First-principles data

r2SCAN meta-GGA run on baddeleyite (ZrO₂), substitutional palladium on the zirconium site, spin-polarized, total moment 0 μB at charge state 0 and 1 μB at charge state -1 (remark: from an extrapolated curve; such barriers missed their lab check, and real ones can be far lower) finished: classical capture barrier from the configuration-coordinate curves (electron capture at charge 0) = 0.45 eV
HSE06 hybrid DFT run on zinc-blende ZnSe in F-43m, native selenium interstitial, spin-polarized, total moment 1 μB at charge state +1 and 0 μB at charge state 0 (remark: such barriers missed their lab check, and real ones can be far lower) finished: classical capture barrier from the configuration-coordinate curves (electron capture at charge +1) = 1.71 eV, Marcus capture barrier (electron capture at charge +1) = 2.16 eV, Marcus capture barrier (hole capture at charge 0) = 0.00 eV
HISS run on wurtzite ZnO in P63mc, F on O's site next to a vacancy of Zn, net spin 1 μB at charge 0 and 0 μB at charge -1 (remark: from an extrapolated curve; such barriers missed their lab check, and real ones can be far lower) finished: classical capture barrier from the configuration-coordinate curves (hole capture at charge -1) = 0.05 eV
HSE06 hybrid DFT run on hexagonal GaN, phosphorus–calcium complex (P_N–Ca_Ga), total magnetization (μB): 1 for q = +2, 0 for q = +1, metastable minimum for q = +2 (remark: it has rearranged away from the named sites; one charge is never the lowest (negative U); such barriers missed their lab check, and real ones can be far lower) finished: classical capture barrier from the configuration-coordinate curves (electron capture at charge +2) = 1.33 eV, Marcus capture barrier (electron capture at charge +2) = 2.30 eV, classical capture barrier from the configuration-coordinate curves (hole capture at charge +1) = 0.14 eV, Marcus capture barrier (hole capture at charge +1) = 0.14 eV
r2SCAN meta-GGA run on ferroelectric orthorhombic HfO₂, substitutional lanthanum on the hafnium site, spin-polarized, total moment 3 μB at charge state +2 and 2 μB at charge state +1 (remark: the same atoms are lower as another defect; the spin is unsure; one charge would lose its carrier to a band; from an extrapolated curve; such barriers missed their lab check, and real ones can be far lower) finished: classical capture barrier from the configuration-coordinate curves (hole capture at charge +1) = 0.31 eV, Marcus capture barrier (hole capture at charge +1) = 0.31 eV
r2SCAN meta-GGA run on wurtzite AlN, vacancy–germanium complex (Vac_N–Ge_Al), total magnetization (μB): 1 for q = -1, 0 for q = -2, metastable minimum for q = -1 (remark: one charge is never the lowest (negative U); such barriers missed their lab check, and real ones can be far lower) finished: classical capture barrier from the configuration-coordinate curves (electron capture at charge -1) = 0.02 eV, Marcus capture barrier (electron capture at charge -1) = 0.03 eV, Marcus capture barrier (hole capture at charge -2) = 1.90 eV
r2SCAN meta-GGA run on HfZrO4 in Pc, Y on Zr's site next to a vacancy of O, on the O site with 1 Hf + 2 Zr neighbours at a mean 2.11 Å, net spin 1 μB at charge +2 and 0 μB at charge +1 (remark: one charge would lose its carrier to a band; from an extrapolated curve; such barriers missed their lab check, and real ones can be far lower) finished: classical capture barrier from the configuration-coordinate curves (electron capture at charge +2) = 1.87 eV
DD-r2SCAN run on HfSiO₄ in I4₁/amd, substitutional zinc on the hafnium site, spin-polarized, total moment 1 μB at charge state +1 and 0 μB at charge state 0 (remark: the same atoms are lower as another defect; from an extrapolated curve; such barriers missed their lab check, and real ones can be far lower) finished: classical capture barrier from the configuration-coordinate curves (hole capture at charge 0) = 0.00 eV, Marcus capture barrier (hole capture at charge 0) = 0.01 eV
HISS run on 4H-SiC, complex of a carbon vacancy defect and substitutional vanadium on the silicon site, hh configuration (C at an h site, Si at an h site), magnetic moment 1 μB in charge state 0 and 0 μB in charge state -1 (remark: the spin is unsure; the carrier changes its orbital on the way; such barriers missed their lab check, and real ones can be far lower) finished: classical capture barrier from the configuration-coordinate curves (electron capture at charge 0) = 0.43 eV, Marcus capture barrier (electron capture at charge 0) = 0.43 eV, Marcus capture barrier (hole capture at charge -1) = 0.98 eV
DD-r2SCAN run on alpha-Al₂O₃ in R-3c, vacancy–carbon complex (Vac_O–C_O), spin-polarized, total moment 0 μB at charge state 0 and 1 μB at charge state -1 (remark: a lower electronic state was found; such barriers missed their lab check, and real ones can be far lower) finished: classical capture barrier from the configuration-coordinate curves (electron capture at charge 0) = 1.19 eV, Marcus capture barrier (electron capture at charge 0) = 1.15 eV
r2SCAN meta-GGA run on zinc-blende InP in F-43m, Rh on In's site, net spin 1 μB at charge +1 and 2 μB at charge 0 (remark: the spin is unsure; from an extrapolated curve; such barriers missed their lab check, and real ones can be far lower) finished: classical capture barrier from the configuration-coordinate curves (electron capture at charge +1) = 0.36 eV, classical capture barrier from the configuration-coordinate curves (hole capture at charge 0) = 0.16 eV
r2SCAN meta-GGA run on alpha-quartz SiO₂ in P3₂21, fluorine–nitrogen complex (Fᵢ–N_O), spin-polarized, total moment 1 μB at charge state -1 and 0 μB at charge state -2 (remark: it has rearranged away from the named sites; the pair isn't bound at some charges; one vibration describes it poorly; such barriers missed their lab check, and real ones can be far lower) finished: classical capture barrier from the configuration-coordinate curves (electron capture at charge -1) = 0.04 eV, Marcus capture barrier (electron capture at charge -1) = 0.06 eV